Ca3Pd9B2Bi [P-3m1] by r2SCAN -> Re(ε) at 633 nm -4.9, ε″(633 nm) 17
GaZr4N2S [P-6m2] by r2SCAN -> Re(ε) at 633 nm -1.2, ε″(633 nm) 18
MgV4Rh5 [P4/mmm] by r2SCAN -> Re(ε) at 633 nm -2.5, ε″(633 nm) 37
SrMgPdGa2 [Imm2] by r2SCAN -> Re(ε) at 633 nm -6.7, ε″(633 nm) 18
MgZrCuAu [F-43m] by r2SCAN -> Re(ε) at 633 nm -0.17, ε″(633 nm) 12
Nb3Mo3SnSi [R3] by r2SCAN -> Re(ε) at 633 nm 7.3, ε″(633 nm) 34
BaSn [I41/amd] by r2SCAN -> Re(ε) at 633 nm 7.9, ε″(633 nm) 15
MgAg8Al2 [C2/m] by r2SCAN -> Re(ε) at 633 nm -14, ε″(633 nm) 9.2
ZrNi2Sn2 [P4/nmm] by r2SCAN -> Re(ε) at 633 nm 4.2, ε″(633 nm) 20
Cu3Pd4O12 [Im-3] by r2SCAN -> Re(ε) at 633 nm 6.6, ε″(633 nm) 13
LaPtSi [I41md] by r2SCAN -> Re(ε) at 633 nm -3.5, ε″(633 nm) 12
La2NiPt3As4 [P-4m2] by r2SCAN -> Re(ε) at 633 nm 3.4, ε″(633 nm) 15